Calculations on As replacing Ge (AsGe) (next to 1 Pb and 3 Si) in Ge3 Pb1 Si2 (space group P3m1, no. 156) (under +0.75% of biaxial strain in the (0001) plane ({111} on the underlying cubic axes), 1 in 12) with DFT (PBE) yield a N(E) within ~0.4 eV of E<sub>F</sub> of 0.232 states/eV per atom. With DFT (r2SCAN), we obtain for ordered Ta<sub>3</sub>Ge<sub>0.5</sub>Si<sub>0.5</sub> (space group Pm-3, no. 200) a N(E) within ~0.4 eV of E<sub>F</sub> of 0.887 states/eV per atom. With WC, we obtain for Pd replacing Pt (PdPt) (5-fold site) in Mo1 Pt2 Si3 (space group Pmc2<sub>1</sub>, no. 26) (25% Pd) a N(E) within ~0.4 eV of E<sub>F</sub> of 0.215 states/eV per atom. With DFT (LDA), we obtain for neutral N in an interstitial position (N<sub>i</sub>) in Al7 Ni1 (space group P-1, no. 2) (32-atom cell) a N(E) within ~0.4 eV of E<sub>F</sub> of 0.395 states/eV per atom. Calculations on Au replacing Ag (AuAg) (site 1 of 3) in Ag2 Cu1 Sn1 (space group Pmm2, no. 25) (25% Au) with DFT (LDA) yield a N(E) within ~0.4 eV of E<sub>F</sub> of 0.287 states/eV per atom. Calculations on fluorite-type CoSi2 (space group Fm-3m) with DFT (PBE) yield a N(E) within ~0.4 eV of E<sub>F</sub> of 0.363 states/eV per atom. With r2SCAN+rVV10, we obtain for Ta replacing Nb (TaNb) in Nb1 S4 W1 (space group P-6m2, no. 187) (25% Ta) a N(E) within ~0.4 eV of E<sub>F</sub> of 0.338 states/eV per atom. With DFT (LDA), we obtain for Ag3 Al1 Cu2 (space group P2/m, no. 10) a N(E) within ~0.4 eV of E<sub>F</sub> of 0.296 states/eV per atom. Calculations on Zn replacing Tl (ZnTl) in Ca2 Li1 Tl1 (space group Fm-3m, no. 225) (1 in 8) with DFT (PBE) yield a N(E) within ~0.4 eV of E<sub>F</sub> of 0.572 states/eV per atom. With DFT (PBEsol), we obtain for neutral H in an interstitial position (H<sub>i</sub>) in F6 K2 Rh1 (space group P-3m1, no. 164) (27-atom cell) a N(E) within ~0.4 eV of E<sub>F</sub> of 0.559 states/eV per atom, a spin polarization ratio near the Fermi energy of -42.22 %, a net μ<sub>spin</sub> per cell of 2 Bohr magnetons and a maximum site-projected spin moment of 0.442 Bohr magnetons. Calculations on Bi replacing Te (BiTe) in Hf2 Se5 Te1 Zr1 (space group P3m1, no. 156) (1 in 4) with r2SCAN+rVV10 yield a N(E) within ~0.4 eV of E<sub>F</sub> of 0.172 states/eV per atom. With DFT (r2SCAN), we obtain for α-TiBr<sub>3</sub> a N(E) within ~0.4 eV of E<sub>F</sub> of 0.658 states/eV per atom, a spin polarization ratio near the Fermi energy of 99.92 % and a maximum site-projected spin moment of 0.845 Bohr magnetons. With DFT (PBE), we obtain for Co1 Mn1 P1 (space group Pnma, no. 62) a N(E) within ~0.4 eV of E<sub>F</sub> of 0.510 states/eV per atom, a spin polarization ratio near the Fermi energy of -16.88 % and a maximum site-projected spin moment of 2.536 Bohr magnetons. Calculations on B4 Y1 (space group P4/mbm, no. 127) with PBE+D2 yield a N(E) within ~0.4 eV of E<sub>F</sub> of 0.108 states/eV per atom. With DFT (PBEsol), we obtain for Co1 Ni1 Si2 Ti2 (space group Pmn2<sub>1</sub>, no. 31) a N(E) within ~0.4 eV of E<sub>F</sub> of 0.709 states/eV per atom. With DFT (PBE), we obtain for Al6 Co1 Rh1 (space group P-6m2, no. 187) a N(E) within ~0.4 eV of E<sub>F</sub> of 0.238 states/eV per atom. With DFT (r2SCAN), we obtain for Bi replacing Ge (BiGe) (site 1 of 2) in Au1 Ge2 Sb1 Te5 (space group P3m1, no. 156) (1 in 8) a N(E) within ~0.4 eV of E<sub>F</sub> of 0.479 states/eV per atom. Calculations on ordered LiMg<sub>0.75</sub>Cd<sub>0.25</sub> (space group R-3m, no. 166) with DFT (LDA) yield a N(E) within ~0.4 eV of E<sub>F</sub> of 0.366 states/eV per atom. Calculations on Au1 Ni5 Zn6 (space group Pmmm, no. 47) with DFT (r2SCAN) yield a N(E) within ~0.4 eV of E<sub>F</sub> of 0.326 states/eV per atom. With DFT (PBEsol), we obtain for ordered Mo<sub>0.5</sub>W<sub>0.5</sub>N (space group P-6m2, no. 187) a N(E) within ~0.4 eV of E<sub>F</sub> of 0.523 states/eV per atom. With DFT (LDA), we obtain for Mo substituting for Ta (site 2 of 2) in Ta3Nb2 (space group C2/m) (1 in 15) a N(E) within ~0.4 eV of E<sub>F</sub> of 1.219 states/eV per atom. With DFT (PBEsol), we obtain for Hf replacing Zr (HfZr) in Ga1 Ir4 Sr2 Zr2 (space group C2/m, no. 12) (25% Hf) a N(E) within ~0.4 eV of E<sub>F</sub> of 0.611 states/eV per atom. With r2SCAN+rVV10, we obtain for Si4 Ta2 Ti1 W1 (space group Pmm2, no. 25) a N(E) within ~0.4 eV of E<sub>F</sub> of 0.443 states/eV per atom. With DFT (LDA), we obtain for Al1 Cu1 (space group Pm-3m, no. 221) a N(E) within ~0.4 eV of E<sub>F</sub> of 0.323 states/eV per atom. With DFT (PBEsol), we obtain for a neutral C vacancy defect (VC) (site 2 of 2) in C3 Hf2 Ta1 (space group Immm, no. 71) (30-atom cell) a N(E) within ~0.4 eV of E<sub>F</sub> of 0.221 states/eV per atom. With DFT (PBEsol), we obtain for L12 HfRh<sub>3</sub> a N(E) within ~0.4 eV of E<sub>F</sub> of 0.918 states/eV per atom. With DFT (PBEsol), we obtain for a neutral Bi vacancy defect (VBi) in Bi1 Sn1 (space group Imm2, no. 44) (under +2.4% of biaxial strain in the (100) plane, 32-atom cell) a N(E) within ~0.4 eV of E<sub>F</sub> of 0.539 states/eV per atom. Calculations on a neutral Ta vacancy defect (VTa) in Ir1 Nb1 Ta2 (space group Fm-3m, no. 225) (32-atom cell) with rev-vdW-DF2 yield a N(E) within ~0.4 eV of E<sub>F</sub> of 0.670 states/eV per atom. With DFT (PBE), we obtain for O replacing N (ON) (next to 3 Hf and 3 Zr) in Hf1 N3 Ta1 Zr1 (space group P3m1, no. 156) (16.7% O) a N(E) within ~0.4 eV of E<sub>F</sub> of 0.361 states/eV per atom. Calculations on In replacing Mg (InMg) in B2 MgAg (space group Pm-3m, no. 221) (1 in 16) with DFT (PBE) yield a N(E) within ~0.4 eV of E<sub>F</sub> of 0.287 states/eV per atom. With GFN1-xTB (tight binding), we obtain for Al replacing Si (AlSi) (site 9 of 9) in C1 Si3 (space group Pm, no. 6) (1 in 18) a N(E) within ~0.4 eV of E<sub>F</sub> of 0.133 states/eV per atom. Calculations on a neutral Pt interstitial (Pt<sub>i</sub>) in Ga7 Pt3 (space group Im-3m, no. 229) (40-atom cell) with DFT (r2SCAN) yield a N(E) within ~0.4 eV of E<sub>F</sub> of 0.251 states/eV per atom.